reaction of adsorbed SiH4 with adsorbed F to give adsorbed SiH3 and adsorbed HF on Rh(111) pre-covered with 11.9 F atoms per nm², 1.01 nm² cell | r²SCAN+rVV10//rev-vdW-DF2 (remark: the same calculation in rev-vdW-DF2 missed its lab check on clean surfaces' barriers; it may split as it lands; a lower path, on which other bonds change too, may exist; the slab's lower magnetic state isn't used) | barrier height from the separately adsorbed reactants 0.73 eV
surface reaction CHCHCCHO* + O* ⟶ CHCHCCO* + OH* on the Ir(100) slab | optB88-vdW//rev-vdW-DF2 (remark: the same calculation in rev-vdW-DF2 missed its lab check) | barrier height from the separately adsorbed reactants 1.46 eV
reaction Hf(CH3O)(MeCp)2(CH3)(NH2)* + H* → Hf(CH3O)(MeCp)2(NH2)* + CH4* on Hf/N-terminated HfN(100) | optB88-vdW//rev-vdW-DF2 (remark: the same calculation in rev-vdW-DF2 missed its lab check; a lower path, on which other bonds change too, may exist; further bonds break past the saddle) | barrier height from the separately adsorbed reactants 2.03 eV
the reaction MoO2Cl2* + SiI3* → MoO2Cl* + SiClI3* on Mo/Si-terminated tetragonal MoSi2(110) | r²SCAN+rVV10//rev-vdW-DF2 (remark: the same calculation in rev-vdW-DF2 missed its lab check) | barrier height from the separately adsorbed reactants 1.18 eV
the reaction Ti(N(CH3)2)3(Cp)* + H* → Ti(N(CH3)2)2(Cp)* + HN(CH3)2* on N/Ti-terminated TiN(100) | optB88-vdW//rev-vdW-DF2 (remark: the same calculation in rev-vdW-DF2 missed its lab check) | barrier height from the separately adsorbed reactants 1.57 eV
reaction TiCpCl3* + SiI3* → TiCpCl2* + SiClI3* on Si/Ti-terminated C54-TiSi2(131) (axes a < b < c) | r²SCAN+rVV10//rev-vdW-DF2 (remark: the same calculation in rev-vdW-DF2 missed its lab check; only an estimate, as no saddle converged; a reactant or product has no intact minimum) | barrier height from the separately adsorbed reactants 1.87 eV
RuCl2(CO)3* + AlH3* → RuCl(CO)3* + AlH3Cl* on RuAl(110) (Al/Ru termination) | optB88-vdW//rev-vdW-DF2 (remark: the same calculation in rev-vdW-DF2 missed its lab check; a much lower path may exist; the path's real top is probably higher; only an estimate, as no saddle converged) | barrier height from the separately adsorbed reactants 2.02 eV
reaction TaHCp2(NH)* + H* → TaCp2(NH)* + H2* on N-terminated ε-TaN(10-11) | rev-vdW-DF2 (remark: this method missed its lab check; the barrier may be far too high, as the path may not begin at the reactant's lowest pose; the path's real top is probably higher; probably too high; only an estimate, as no saddle converged; a reactant or product has no intact minimum) | barrier height from the separately adsorbed reactants 2.06 eV
reaction Ru(EtCp)(dmpd)* + O* → Ru(dmpd)* + cyclo[C(CH2CH3)CHCH(O)CHCH]* on Ru(10-11), dmpd: 2,4-dimethylpentadienyl | RPBE//rev-vdW-DF2 (remark: only an estimate, as no saddle converged) | barrier height from the separately adsorbed reactants 1.22 eV
the reaction Al(CH3CH(CH2)CH3)2* + CuI* → Al(CH3CH(CH2)CH3)2I* + Cu* on Al/Cu-terminated θ-CuAl2(101) | RPBE//rev-vdW-DF2 (remark: only an estimate, as no saddle converged) | barrier height from the separately adsorbed reactants 0.40 eV
reaction Pt(CH3)3(Cp)* + O* → Pt(CH2)(CH3)2(Cp)* + OH* on Pt(111) | RPBE//rev-vdW-DF2 | barrier height from the separately adsorbed reactants 1.06 eV
elementary step MoF6* + SiCl3* → MoF5* + SiCl3F* on Si-terminated Mo5Si3(110) | optB88-vdW//rev-vdW-DF2 (remark: the same calculation in rev-vdW-DF2 missed its lab check; further bonds break past the saddle) | barrier height from the separately adsorbed reactants 1.53 eV
Ni(tmeda)Cl2* + AlH(CH3)2* → Ni(tmeda)Cl* + AlH(CH3)2Cl* on Al-terminated NiAl(100), tmeda: tetramethylethylenediamine | RPBE//rev-vdW-DF2 (remark: the barrier may be far too high, as the path may not begin at the reactant's lowest pose; only an estimate, as no saddle converged) | barrier height from the separately adsorbed reactants 0.47 eV
reaction Mo(PhEt)2* + O* → Mo(cyclo[C(CHCH3)CHCHCHCHCH])(PhEt)* + OH* on Mo(111), PhEt: ethylbenzene | optB88-vdW//rev-vdW-DF2 (remark: the same calculation in rev-vdW-DF2 missed its lab check; an adsorbate's ring lies on the surface, and has nearly left its metal) | barrier height from the separately adsorbed reactants 0.80 eV
elementary step H2O* + I* → HI* + OH* on HfSi(210) with Si termination (b < c < a setting) | optB88-vdW//rev-vdW-DF2 (remark: the same calculation in rev-vdW-DF2 missed its lab check; a lower minimum lies just before the saddle) | barrier height from the separately adsorbed reactants 0.96 eV
MoO2Cl2* + Si* → MoO2Cl* + SiCl* step on Si-terminated Mo3Si(110) bearing a Si precoverage of 8.9 atoms per nm², 1.35 nm² cell | optB88-vdW//rev-vdW-DF2 (remark: the same calculation in rev-vdW-DF2 missed its lab check on clean surfaces' barriers; an adsorbed state may be short-lived; the surface itself rearranges; the layer rearranges into a higher form than its reference, and a lower one may exist; a lower path, on which other bonds change too, may exist; further bonds break past the saddle) | barrier height from the separately adsorbed reactants 0.84 eV
reaction WOCl4* + Si* → WOCl3* + SiCl* on Si-terminated tetragonal WSi2(112) precovered with 12.1 O per nm², 1.24 nm² cell | RPBE//rev-vdW-DF2 (remark: the surface itself rearranges; it may split as it lands; the layer rearranges into a higher form than its reference, and a lower one may exist; the barrier may be far too high, as the path may not begin at the reactant's lowest pose; may include a further rebuilding of the surface; a lower path may have been missed) | barrier height from the separately adsorbed reactants 5.51 eV
reaction Ni(Me-amd)2* + H* → Ni(Me-amd)* + HMe-amd* on Ni/Si-terminated NiSi(010) (axes b < a < c), HMe-amd: N,N'-dimethylacetamidine, Me-amd: N,N'-dimethylacetamidinate | rev-vdW-DF2 (remark: this method missed its lab check; the surface itself rearranges; only an estimate, as no saddle converged) | barrier height from the separately adsorbed reactants 0.80 eV
the reaction TaBr5* + H* → TaBr4* + HBr* on Si-terminated TaSi2(10-12) precovered with 13.8 H per nm², 1.53 nm² cell | r²SCAN+rVV10//rev-vdW-DF2 (remark: the same calculation in rev-vdW-DF2 missed its lab check on clean surfaces' barriers; it may split as it lands; the surface itself rearranges; the barrier may be too high, as the path starts above the reactants' lowest state; the layer rearranges into a higher form than its reference, and a lower one may exist) | barrier height from the separately adsorbed reactants 1.53 eV
reaction H2O* + O* → 2 OH* on Si-terminated NbSi2(10-12) precovered with 13.7 O per nm², 1.53 nm² cell | RPBE//rev-vdW-DF2 (remark: the surface itself rearranges; the layer rearranges into a lower form than its reference; the layer rearranges into a higher form than its reference, and a lower one may exist; the layer has a lower arrangement that the search missed; may include a further rebuilding of the surface; the barrier may be too low, as DFT didn't follow the whole path) | barrier height from the separately adsorbed reactants 0.06 eV
reaction Mo(Cp)* + H* → Mo* + CpH* on Mo/N-terminated β-Mo2N(001) | rev-vdW-DF2 (remark: this method missed its lab check; a lower minimum lies just before the saddle; only an estimate, as no saddle converged) | barrier height from the separately adsorbed reactants 1.71 eV
reaction Al(CH3)3I* + Cu* → Al(CH3)2I* + Cu(CH3)* on Cu(111) | r²SCAN+rVV10//rev-vdW-DF2 (remark: the same calculation in rev-vdW-DF2 missed its lab check; an adsorbate has partly split; the path may rise further; only an estimate, as no saddle converged) | barrier height from the separately adsorbed reactants 0.27 eV
reaction Ti(N(CH3)2)2Cl2* + H* → Ti(N(CH3)2)Cl2* + HN(CH3)2* on Al-terminated Al3Ti(110) precovered with 17.1 H per nm², 1.4 nm² cell | rev-vdW-DF2 (remark: this method missed its lab check on clean surfaces' barriers; the layer rearranges into a higher form than its reference, and a lower one may exist; the surface itself rearranges; the search may have missed a lower arrangement of the layer) | barrier height from the separately adsorbed reactants 1.37 eV
reaction Ti(N(CH3)2)* + H* → Ti* + HN(CH3)2* on Si/Ti-terminated Ti5Si3(0001) | RPBE//rev-vdW-DF2 (remark: the program warned about an electronic state; the saddle is only one stage's, and another may be higher; DFT didn't follow the whole path) | barrier height from the separately adsorbed reactants 1.87 eV